Computed values

formula & symmetry & theory & result \\
\hline
Au$_2$P$_7$ & C2/m & r2SCAN+SOC & magnitude of the valence-band spin splitting 0.00 meV; α (VB spin splitting) 0.00 eV Å; conduction-band spin splitting Δ$_c$ 0.00 meV; SOC-induced spin-splitting parameter α (conduction band) 0.00 eV Å \\
Nb3SI3Br3Cl & P3m1 & r2SCAN+SOC & magnitude of the valence-band spin splitting 41 meV; α (VB spin splitting) 0.15 eV Å; conduction-band spin splitting Δ$_c$ 0.00 meV \\
C$_{14}$H$_{14}$Cl$_2$N$_4$O$_4$ & P2$_1$/c & r2SCAN+SOC & magnitude of the valence-band spin splitting 0.00 meV; α (VB spin splitting) 0.00 eV Å; conduction-band spin splitting Δ$_c$ 0.00 meV; SOC-induced spin-splitting parameter α (conduction band) 0.00 eV Å \\
C11H18O3 & P21 & r2SCAN+SOC & magnitude of the valence-band spin splitting 0.00 meV; conduction-band spin splitting Δ$_c$ 0.00 meV \\
InSnF5 & Immm & r2SCAN+SOC & magnitude of the valence-band spin splitting 0.00 meV; α (VB spin splitting) 0.00 eV Å; conduction-band spin splitting Δ$_c$ 0.00 meV; SOC-induced spin-splitting parameter α (conduction band) 0.00 eV Å \\
TaAsPCl$_{13}$ & Cmc2$_1$ & r2SCAN+SOC & magnitude of the valence-band spin splitting 2 meV; conduction-band spin splitting Δ$_c$ 2 meV; SOC-induced spin-splitting parameter α (conduction band) 0.05 eV Å \\
C$_{15}$H$_{13}$Br$_4$NO$_4$ & P$\bar{1}$ & r2SCAN+SOC & magnitude of the valence-band spin splitting 0.00 meV; α (VB spin splitting) 0.00 eV Å; conduction-band spin splitting Δ$_c$ 0.00 meV; SOC-induced spin-splitting parameter α (conduction band) 0.00 eV Å \\
C$_{18}$H$_{20}$Cu$_2$I$_2$N$_2$O$_4$S$_2$ & P$\bar{1}$ & r2SCAN+SOC & magnitude of the valence-band spin splitting 0.00 meV; α (VB spin splitting) 0.00 eV Å; conduction-band spin splitting Δ$_c$ 0.00 meV; SOC-induced spin-splitting parameter α (conduction band) 0.00 eV Å \\
NaBeSb & P6$_3$/mmc & r2SCAN+SOC & magnitude of the valence-band spin splitting 0.00 meV; α (VB spin splitting) 0.00 eV Å; conduction-band spin splitting Δ$_c$ 0.00 meV; SOC-induced spin-splitting parameter α (conduction band) 0.00 eV Å \\
SrSb$_2$O$_6$ & P6$_3$/mcm & r2SCAN+SOC & magnitude of the valence-band spin splitting 0.00 meV; α (VB spin splitting) 0.00 eV Å; conduction-band spin splitting Δ$_c$ 0.00 meV; SOC-induced spin-splitting parameter α (conduction band) 0.00 eV Å \\
K$_3$PaS$_8$ & I$\bar{4}$2m & r2SCAN+SOC & magnitude of the valence-band spin splitting 0.00 meV; conduction-band spin splitting Δ$_c$ 10 meV; SOC-induced spin-splitting parameter α (conduction band) 0.07 eV Å \\
RbIn$_2$Sn$_2$Br$_7$ & Imm2 & r2SCAN+SOC & magnitude of the valence-band spin splitting 46 meV; conduction-band spin splitting Δ$_c$ 120 meV \\
Li$_2$ZnHfO$_4$ & I$\bar{4}$m2 & r2SCAN+SOC & magnitude of the valence-band spin splitting 5 meV; conduction-band spin splitting Δ$_c$ 0.00 meV \\
dissakisite CaLaMgAl$_2$Si$_3$O$_{12}$(OH) & - & r2SCAN+SOC & magnitude of the valence-band spin splitting 0.00 meV; α (VB spin splitting) 0.00 eV Å; conduction-band spin splitting Δ$_c$ 0.00 meV; SOC-induced spin-splitting parameter α (conduction band) 0.00 eV Å \\
Y$_2$O$_2$Se & I4/mmm & r2SCAN+SOC & magnitude of the valence-band spin splitting 0.00 meV; α (VB spin splitting) 0.00 eV Å; conduction-band spin splitting Δ$_c$ 0.00 meV; SOC-induced spin-splitting parameter α (conduction band) 0.00 eV Å \\
CaN$_2$Cl$_2$ & C2/m & r2SCAN+SOC & magnitude of the valence-band spin splitting 0.00 meV; α (VB spin splitting) 0.00 eV Å; conduction-band spin splitting Δ$_c$ 0.00 meV; SOC-induced spin-splitting parameter α (conduction band) 0.00 eV Å \\
Pb$_4$GeTeS$_4$ & R3m & r2SCAN+SOC & magnitude of the valence-band spin splitting 85 meV; α (VB spin splitting) 1.9 eV Å; conduction-band spin splitting Δ$_c$ 85 meV; SOC-induced spin-splitting parameter α (conduction band) 1.9 eV Å \\
Pb$_2$PdF$_6$ & Cmce & r2SCAN+SOC & magnitude of the valence-band spin splitting 0.00 meV; α (VB spin splitting) 0.00 eV Å; conduction-band spin splitting Δ$_c$ 0.00 meV; SOC-induced spin-splitting parameter α (conduction band) 0.00 eV Å \\
Cs$_3$BaCa$_2$H$_9$ & P$\bar{3}$m1 & r2SCAN+SOC & magnitude of the valence-band spin splitting 0.00 meV; α (VB spin splitting) 0.00 eV Å; conduction-band spin splitting Δ$_c$ 0.00 meV; SOC-induced spin-splitting parameter α (conduction band) 0.00 eV Å \\
AsS & P2$_1$2$_1$2$_1$ & r2SCAN+SOC & magnitude of the valence-band spin splitting 16 meV; conduction-band spin splitting Δ$_c$ 25 meV \\
Sr$_2$VN$_3$ & Cmcm & r2SCAN+SOC & magnitude of the valence-band spin splitting 0.00 meV; α (VB spin splitting) 0.00 eV Å; conduction-band spin splitting Δ$_c$ 0.00 meV; SOC-induced spin-splitting parameter α (conduction band) 0.00 eV Å \\
KLa(NH$_2$)$_4$ & C2/c & r2SCAN+SOC & magnitude of the valence-band spin splitting 0.00 meV; α (VB spin splitting) 0.00 eV Å; conduction-band spin splitting Δ$_c$ 0.00 meV; SOC-induced spin-splitting parameter α (conduction band) 0.00 eV Å \\
Rb$_3$K$_3$CdBr$_8$ & R$\bar{3}$m & r2SCAN+SOC & magnitude of the valence-band spin splitting 0.00 meV; α (VB spin splitting) 0.00 eV Å; conduction-band spin splitting Δ$_c$ 0.00 meV; SOC-induced spin-splitting parameter α (conduction band) 0.00 eV Å \\
C$_{12}$H$_{13}$N$_3$S & P$\bar{1}$ & r2SCAN+SOC & magnitude of the valence-band spin splitting 0.00 meV; α (VB spin splitting) 0.00 eV Å; conduction-band spin splitting Δ$_c$ 0.00 meV; SOC-induced spin-splitting parameter α (conduction band) 0.00 eV Å \\